First-principles data

According to CCSD(T)//PBE0-D3(BJ), the gas-phase reaction SiF4 → SiF3 + F has an enthalpy of reaction at 298 K of 686.8 kJ mol⁻¹.